* Sn3AuTe4 [R3m, #160], neutral Te-on-Au antisite defect, 32-atom supercell, referenced to the pure elements: vdW-DF3-opt1 (remark: doubtful: it includes the strain energy of another functional's geometry) defect formation energy 0.4 eV
* TiCoAl [Cmcm], neutral Ti vacancy, 36-atom cell, from the pure elements: BEEF-vdW (remark: doubtful: it includes the strain energy of another functional's geometry) defect formation energy 2.7 eV
* ordered Cd0.5Hg0.5S0.5Te0.5 [Pm, No. 6], neutral Te_S defect (next to 2 Cd and 2 Hg), 24-atom supercell, referenced to the pure elements: DFT (PBEsol) defect formation energy 0.4 eV
* AlZnAg2Sc4 [R-3m, No. 166], neutral Ag_Zn defect, 32-atom supercell, referenced to the pure elements: SevenNet-0 (machine-learned potential) defect formation energy 0.1 eV
* Ga6P3As2Sb [Cm, No. 8], neutral V_As defect (site 1 of 2), 36-atom supercell, referenced to the pure elements: PET-OMat-S (machine-learned potential) defect formation energy 2.5 eV
* Ga4Pd3IrLa2 [P-4m2, No. 115], neutral Pd_i defect, 30-atom supercell, referenced to the pure elements: hybrid DFT (HSE06) (remark: doubtful: it includes the strain energy of another functional's geometry) defect formation energy 0.3 eV
* WMo3Se8 [Imm2], neutral W-on-Mo antisite (site 1 of 2), 24-atom cell, from the pure elements: MACE-MPA-0 (machine-learned potential) (remark: doubtful: it includes the strain energy of another functional's geometry) defect formation energy 0.3 eV
* AlMo2N [P63/mmc, No. 194], neutral V_N defect, 32-atom supercell, referenced to the pure elements: MACE-MPA-0 (machine-learned potential) defect formation energy 0.1 eV
* PdYCa2Sr [P4/mmm, No. 123], neutral V_Ca defect (site 2 of 2), 30-atom supercell, referenced to the pure elements: DFT (r2SCAN) defect formation energy 1.3 eV
* AlAu2La2 [P4/mbm, No. 127], neutral V_Al defect, 30-atom supercell, referenced to the pure elements: r²SCAN+SOC (remark: doubtful: it includes the strain energy of another functional's geometry) defect formation energy 1.2 eV
* PdFe4Nb [F-43m, No. 216], neutral V_Fe defect, 24-atom supercell, referenced to the pure elements: SevenNet-0 (machine-learned potential) defect formation energy 0.6 eV
* Nb2FeB2 [P4/mbm], neutral Nb vacancy, 30-atom cell, from the pure elements: DFT (PBEsol) defect formation energy 5.0 eV
* NbHf4C2N3 [I4mm, No. 107], neutral V_Nb defect, 50-atom supercell, referenced to the pure elements: PET-OMAD-S (machine-learned potential) defect formation energy 4.7 eV
* Fe3Sr2O3S2 [Pbam, No. 55], neutral V_O defect (3-fold site), 40-atom supercell, referenced to the pure elements: DFT (PBEsol) defect formation energy 3.5 eV
* FeMn4Ge3 [P-31m, No. 162], neutral Fe_Ge defect, 32-atom supercell, referenced to the pure elements: DFT (PBEsol) defect formation energy 1.4 eV
* MnRb2I6 [Fm-3m, No. 225], neutral I_Mn defect, 36-atom supercell, referenced to the pure elements: DFT (LDA) (remark: doubtful: it includes the strain energy of another functional's geometry) defect formation energy 0.7 eV
* PdHfSi [Pnma, No. 62], neutral Pd_Hf defect, 24-atom supercell, referenced to the pure elements: AM05 (remark: doubtful: it includes the strain energy of another functional's geometry) defect formation energy 2.1 eV
* BaPtIn5 [P4/mmm], neutral Ba vacancy, 28-atom cell, from the pure elements: DFT (r2SCAN) defect formation energy 2.1 eV
* WV3SeTe7 [Cm], neutral O interstitial, 36-atom cell, from the pure elements: r²SCAN+rVV10 defect formation energy -1.6 eV
* AlIn2Mg9 [P4/mmm, No. 123], neutral Al_i defect, 48-atom supercell, referenced to the pure elements: PET-OMAD-S (machine-learned potential) defect formation energy 1.5 eV
* MnYb2S4 [Fd-3m, No. 227], neutral V_Yb defect, 28-atom supercell, referenced to the pure elements: DFT (PBEsol) (remark: doubtful) defect formation energy 6.1 eV
* GaIn4BAs6 [P1, No. 1], neutral V_In defect (site 3 of 4), 36-atom supercell, referenced to the pure elements: SG4 (remark: doubtful: it includes the strain energy of another functional's geometry) defect formation energy 2.5 eV
* Ag3Mg [C2/m, No. 12], neutral V_Ag defect (site 1 of 3), 32-atom simulation cell, Ag-rich chemical potentials: MACE-MPA-0 (machine-learned potential) defect formation energy 0.8 eV
* AlFeCrW [F-43m, No. 216], neutral Al_W defect, 32-atom supercell, referenced to the pure elements: MACE-MPA-0 (machine-learned potential) defect formation energy -0.3 eV